Simulation summary

r2SCAN meta-GGA run on cubic Laves phase SrPd2 finished: 4d orbital population per Pd atom (occupied states) = 9.5, occupied Pd 4d band center relative to the Fermi level = -2.72 eV
r2SCAN meta-GGA run on VNiZn2 intermetallic (P4/mmm, no. 123) finished: ΔHf = -0.17 eV per atom
r2SCAN+rVV10 run on ordered InAs0.5P0.5 (I-42d, no. 122) finished: mean energy of the filled arsenic 4p states measured from the valence band edge = -2.43 eV, 3p orbital population per P atom (occupied states) = 3.8, mean energy of the filled phosphorus 3p states measured from the valence band edge = -2.73 eV
r2SCAN+rVV10 run on C10H15N3OS (P-1, no. 2) finished: elastic shear modulus = 6.9 GPa, modulus of elasticity in tension = 17.5 GPa, Poisson ratio = 0.27, crystallographic density Dx = 1.37 g/cm^3, bulk modulus −V(∂P/∂V) = 11.5 GPa, Ranganathan–Ostoja-Starzewski anisotropy index = 2.6